A freestanding sheet of WMoS$_3$Se was studied in HISS (remark: doubtful), where its IP equals 6.5 eV.

Within DD-r2SCANH+SOC, orthorhombic carbon dioxide (space group #60) is found to have a calculated E$_g$ (direct) of 12.08 eV.